BeGa2O4 (Fd-3m) by r2SCAN -> Fröhlich coupling α of the electrons 1.36, binding of the electrons' large polaron 131.8 meV, electronic permittivity behind the polarons 3.57, static permittivity behind the polarons 11.3, mean energy of the longitudinal polar phonons 95 meV
CaBe2P2 (P-3m1) by r2SCAN+rVV10 -> Fröhlich coupling α of the electrons 0.65, binding of the electrons' large polaron 33.8 meV, Fröhlich coupling α of the holes 0.44, binding of the holes' large polaron 22.6 meV, mean energy of the longitudinal polar phonons 51 meV, static permittivity behind the polarons 14.0
CsBrF2 (P4/mmm) by r2SCAN -> Fröhlich coupling α of the electrons 7.25, Fröhlich coupling α of the holes 13.21, mean energy of the longitudinal polar phonons 21 meV, electronic permittivity behind the polarons 2.40, static permittivity behind the polarons 8.1
zinc-blende copper(I) iodide by r2SCAN+rVV10 -> Fröhlich coupling α of the electrons 0.33, binding of the electrons' large polaron 6.2 meV, Fröhlich coupling α of the holes 0.68, binding of the holes' large polaron 12.9 meV, static permittivity behind the polarons 6.9, mean energy of the longitudinal polar phonons 19 meV
rock-salt rubidium fluoride (Fm-3m) by r2SCAN -> Fröhlich coupling α of the electrons 4.54, binding of the electrons' large polaron 164.0 meV, Fröhlich coupling α of the holes 13.99, mean energy of the longitudinal polar phonons 34 meV, electronic permittivity behind the polarons 2.04, static permittivity behind the polarons 6.1
KBaP (P6_3/mmc) by r2SCAN+rVV10 -> Fröhlich coupling α of the electrons 1.32, binding of the electrons' large polaron 35.6 meV, Fröhlich coupling α of the holes 1.23, binding of the holes' large polaron 33.3 meV, mean energy of the longitudinal polar phonons 26 meV, static permittivity behind the polarons 20.8
NaGeBrF2 (P2_1/m) by r2SCAN -> Fröhlich coupling α of the electrons 5.96, Fröhlich coupling α of the holes 11.35, mean energy of the longitudinal polar phonons 26 meV, electronic permittivity behind the polarons 2.69, static permittivity behind the polarons 6.9
ZnGeI2F2 (C2) by r2SCAN+rVV10 -> Fröhlich coupling α of the electrons 4.49, binding of the electrons' large polaron 99.5 meV, Fröhlich coupling α of the holes 5.37, binding of the holes' large polaron 119.3 meV, mean energy of the longitudinal polar phonons 20 meV, static permittivity behind the polarons 13.8
KGeBrF2 (P2_1/m) by r2SCAN+rVV10 -> Fröhlich coupling α of the electrons 5.45, binding of the electrons' large polaron 166.9 meV, Fröhlich coupling α of the holes 6.43, mean energy of the longitudinal polar phonons 28 meV, static permittivity behind the polarons 6.8
zinc sulfate (ZnSO4) (I-4) by r2SCAN -> Fröhlich coupling α of the electrons 2.81, binding of the electrons' large polaron 156.1 meV, mean energy of the longitudinal polar phonons 54 meV, electronic permittivity behind the polarons 2.33, static permittivity behind the polarons 4.6
BaY2Te4 (Pnma) by r2SCAN+rVV10 -> Fröhlich coupling α of the electrons 1.20, binding of the electrons' large polaron 25.7 meV, Fröhlich coupling α of the holes 1.38, binding of the holes' large polaron 30.5 meV, mean energy of the longitudinal polar phonons 21 meV, static permittivity behind the polarons 15.1
Na2AgAuF4 (P2/m) by r2SCAN -> Fröhlich coupling α of the electrons 3.05, binding of the electrons' large polaron 92.7 meV, Fröhlich coupling α of the holes 2.75, binding of the holes' large polaron 96.9 meV, mean energy of the longitudinal polar phonons 31 meV, electronic permittivity behind the polarons 3.37
Ge2O3S (C2) by r2SCAN -> Fröhlich coupling α of the electrons 1.43, binding of the electrons' large polaron 88.5 meV, mean energy of the longitudinal polar phonons 61 meV, electronic permittivity behind the polarons 3.26, static permittivity behind the polarons 5.9
MgPdF6 (R-3) by PBEsol -> Fröhlich coupling α of the electrons 5.56, Fröhlich coupling α of the holes 4.61, binding of the holes' large polaron 293.0 meV, electronic permittivity behind the polarons 2.98, static permittivity behind the polarons 5.3, mean energy of the longitudinal polar phonons 59 meV
NaCaP (F-43m) by r2SCAN+rVV10 -> Fröhlich coupling α of the electrons 1.17, binding of the electrons' large polaron 46.5 meV, Fröhlich coupling α of the holes 3.03, binding of the holes' large polaron 123.7 meV, mean energy of the longitudinal polar phonons 39 meV, static permittivity behind the polarons 9.2
Zn3SbBr3 (R3m) by r2SCAN+rVV10 -> Fröhlich coupling α of the electrons 1.60, binding of the electrons' large polaron 25.4 meV, mean energy of the longitudinal polar phonons 16 meV, static permittivity behind the polarons 14.1
Ge2O3Te (Ima2) by r2SCAN -> Fröhlich coupling α of the electrons 1.10, binding of the electrons' large polaron 62.9 meV, Fröhlich coupling α of the holes 2.91, binding of the holes' large polaron 173.6 meV, mean energy of the longitudinal polar phonons 56 meV, electronic permittivity behind the polarons 3.59
Zn2GeSe4 (I-4) by r2SCAN+rVV10 -> Fröhlich coupling α of the electrons 0.36, binding of the electrons' large polaron 9.9 meV, Fröhlich coupling α of the holes 0.66, binding of the holes' large polaron 18.6 meV, mean energy of the longitudinal polar phonons 28 meV, static permittivity behind the polarons 10.2
K2PdC2 (P-3m1) by r2SCAN -> Fröhlich coupling α of the electrons 2.04, binding of the electrons' large polaron 35.5 meV, Fröhlich coupling α of the holes 4.30, binding of the holes' large polaron 86.5 meV, mean energy of the longitudinal polar phonons 16 meV, electronic permittivity behind the polarons 4.94
BiI3 (C2/m) by r2SCAN+rVV10 -> Fröhlich coupling α of the electrons 2.03, binding of the electrons' large polaron 26.8 meV, mean energy of the longitudinal polar phonons 13 meV, static permittivity behind the polarons 42.6
TlInS2 (R-3m) by r2SCAN -> Fröhlich coupling α of the electrons 1.10, binding of the electrons' large polaron 28.2 meV, Fröhlich coupling α of the holes 1.69, binding of the holes' large polaron 44.7 meV, electronic permittivity behind the polarons 8.75, static permittivity behind the polarons 40.2
defect chalcopyrite HgAl2Se4 by r2SCAN -> Fröhlich coupling α of the electrons 0.81, binding of the electrons' large polaron 17.4 meV, mean energy of the longitudinal polar phonons 21 meV, electronic permittivity behind the polarons 6.37, static permittivity behind the polarons 11.0
CaAl2C2 (P-3m1) by r2SCAN -> Fröhlich coupling α of the electrons 0.70, binding of the electrons' large polaron 49.7 meV, Fröhlich coupling α of the holes 0.84, binding of the holes' large polaron 59.8 meV, mean energy of the longitudinal polar phonons 70 meV, electronic permittivity behind the polarons 7.98
NaHgF3 (R3c) by r2SCAN -> Fröhlich coupling α of the electrons 3.11, binding of the electrons' large polaron 133.5 meV, Fröhlich coupling α of the holes 9.28, mean energy of the longitudinal polar phonons 41 meV, electronic permittivity behind the polarons 2.67, static permittivity behind the polarons 7.4